At the rVV10 level, triclinic YBr2Cl [P1] shows a lowest optical-branch frequency at the BZ center (negative for an imaginary mode) of 44.19 cm⁻¹.

At the r2SCAN+rVV10 level, trigonal Zr3SSeTe4 [P3m1] (under biaxial strain of +1% in the (0001) plane) shows a lowest optical-branch frequency at the BZ center (negative for an imaginary mode) of 18.94 cm⁻¹.

At the B3LYP+SOC level, ZnGa2SiP4 [I-42m] shows a lowest optical-branch frequency at the BZ center (negative for an imaginary mode) of 112.5 cm⁻¹.

At the DFT (r2SCAN) level, tetragonal BaAuIn3 [I4mm] (under biaxial strain of -1% in the (110) plane) shows a lowest optical-branch frequency at the BZ center (negative for an imaginary mode) of 43.98 cm⁻¹.

At the DFT (PBEsol) level, Bi2ScO4F [C2/m] (on the lattice of Bi2TlO4F) shows a lowest optical-branch frequency at the BZ center (negative for an imaginary mode) of -43.15 cm⁻¹, a mean high-frequency relative permittivity of 6.077 and a long-wavelength index of refraction (isotropic average) of 2.465.

According to DFT (r2SCAN), Sr2Cr3As2O2 [I-4m2] (at 12 GPa) has a lowest optical-branch frequency at the BZ center (negative for an imaginary mode) of 115.6 cm⁻¹.

At the vdW-DF2 level, tetragonal LaAu2Si2 [I4/mmm] shows a lowest optical-branch frequency at the BZ center (negative for an imaginary mode) of 38.67 cm⁻¹.

At the DFT (PBEsol) level, orthorhombic HfTi2In [Pmmm] shows a lowest optical-branch frequency at the BZ center (negative for an imaginary mode) of 103.5 cm⁻¹, an EPC constant λ of 0.645 and a mean free path of electrons at 300 K of 2.214 nm.

At the DFT (PBEsol) level, Ta2Se3 [P21/m] (+2.4% biaxial strain in the (100) plane) shows a lowest optical-branch frequency at the BZ center (negative for an imaginary mode) of 72.18 cm⁻¹.

At the SevenNet-l3i5 (machine-learned potential) level, rhombohedral Pb2ZrNbO6 [R3m] shows a lowest optical-branch frequency at the BZ center (negative for an imaginary mode) of -40.81 cm⁻¹.

According to rVV10, monoclinic Sn2O3 [C2/m] (under biaxial strain of +2% in the (001) plane) has a lowest optical-branch frequency at the BZ center (negative for an imaginary mode) of 58.07 cm⁻¹.

According to PET-MAD-S 1.6 (machine-learned potential), monoclinic ScYTl2Te3S [Pm] has a lowest optical-branch frequency at the BZ center (negative for an imaginary mode) of 28.86 cm⁻¹.

At the PET-OMat-S (machine-learned potential) level, triclinic NaAgHgGeSSe3 [P1] (+2% biaxial strain in (010), no Poisson relaxation) shows a lowest optical-branch frequency at the BZ center (negative for an imaginary mode) of 24.24 cm⁻¹.

At the DFT (r2SCAN) level, stannite Cu2HgSiTe4 [I-42m] shows a lowest optical-branch frequency at the BZ center (negative for an imaginary mode) of 36.31 cm⁻¹ and a c-axis κ_lat at 300 K of 2.296 W/mK.

According to rVV10, trigonal InGeCrF6 [P3] has a lowest optical-branch frequency at the BZ center (negative for an imaginary mode) of 53.47 cm⁻¹.

According to DFT-LDA, tetragonal InAl2PAs2 [I-4m2] has a lowest optical-branch frequency at the BZ center (negative for an imaginary mode) of 64.21 cm⁻¹.

According to DFT (PBEsol), spinel Ge2SiN4 (under biaxial strain of +3% in the (111) plane) has a lowest optical-branch frequency at the BZ center (negative for an imaginary mode) of 130.9 cm⁻¹, a mean κ_lat (T = 300 K) of 26.32 W/mK, a κL (⊥ c, 300 K) of 24.86 W/mK, a c-axis κ_lat at 300 K of 29.25 W/mK and an isotropic average of the lattice thermal conductivity tensor at 300 K in the absence of isotopic disorder of 27.48 W/mK.

According to DFT (PBEsol), trigonal SrLaPd2Sb2 [P-3m1] has a lowest optical-branch frequency at the BZ center (negative for an imaginary mode) of 26.39 cm⁻¹.

At the DFT-LDA level, orthorhombic SnPbSeTe [Pmn21] shows a lowest optical-branch frequency at the BZ center (negative for an imaginary mode) of 22.52 cm⁻¹.

At the DFT (r2SCAN) level, orthorhombic Mg2ZrO4 [Pbam] shows a lowest optical-branch frequency at the BZ center (negative for an imaginary mode) of 46.81 cm⁻¹, a mean high-frequency relative permittivity of 3.561 and a long-wavelength index of refraction (isotropic average) of 1.887.

According to CHGNet 0.3.0 (machine-learned potential), Nb2GaC MAX phase [P63/mmc] (+2.4% biaxial strain in the (10-10) plane, other dimensions held) has a lowest optical-branch frequency at the BZ center (negative for an imaginary mode) of 31.85 cm⁻¹.

At the DFT (PBEsol) level, cubic HfPtNiZn [F-43m] (under biaxial strain of +1% in the (111) plane) shows a lowest optical-branch frequency at the BZ center (negative for an imaginary mode) of 102.3 cm⁻¹.

At the DFT (PBEsol) level, trigonal Mg2ZnAs2 [P3m1] shows a lowest optical-branch frequency at the BZ center (negative for an imaginary mode) of 92.30 cm⁻¹, a mean κ_lat (T = 300 K) of 2.058 W/mK, a κL (⊥ c, 300 K) of 2.311 W/mK, a c-axis κ_lat at 300 K of 1.554 W/mK and an isotropic average of the lattice thermal conductivity tensor at 300 K in the absence of isotopic disorder of 2.078 W/mK.

At the SevenNet-l3i5 (machine-learned potential) level, tetragonal Hf2MoRu [P4/mmm] shows a lowest optical-branch frequency at the BZ center (negative for an imaginary mode) of 76.62 cm⁻¹.

According to vdW-DF-cx, cubic Cs2LiAlCl6 [Fm-3m] has a lowest optical-branch frequency at the BZ center (negative for an imaginary mode) of 63.38 cm⁻¹.

According to DFT (r2SCAN), triclinic ordered MgAs0.5P3.5 [P1] (+2% biaxial strain in (001), no Poisson relaxation) has a lowest optical-branch frequency at the BZ center (negative for an imaginary mode) of 92.92 cm⁻¹.

At the MACE-MPA-0 (machine-learned potential) level, trigonal ordered Sr0.5Ca0.5PdGa [P-3m1] (with the lattice vectors of SrCaAu2Ga2) shows a lowest optical-branch frequency at the BZ center (negative for an imaginary mode) of 58.56 cm⁻¹.

At the DFT (PBEsol) level, cubic TiNbAl4 [F-43m] shows a lowest optical-branch frequency at the BZ center (negative for an imaginary mode) of 109.5 cm⁻¹.

According to rVV10, orthorhombic SrClI [Pnma] has a lowest optical-branch frequency at the BZ center (negative for an imaginary mode) of 60.77 cm⁻¹.

At the DFT (r2SCAN) level, orthorhombic BaAg2As4 [Fddd] (with the lattice vectors of BaAg2P4) shows a lowest optical-branch frequency at the BZ center (negative for an imaginary mode) of 21.87 cm⁻¹.

According to DFT (r2SCAN), monoclinic InGaAl4P2As4 [Cm] has a lowest optical-branch frequency at the BZ center (negative for an imaginary mode) of 70.32 cm⁻¹.

At the MACE-MPA-0 (machine-learned potential) level, tetragonal Sn3CGe2 [I-4m2] shows a lowest optical-branch frequency at the BZ center (negative for an imaginary mode) of 55.10 cm⁻¹.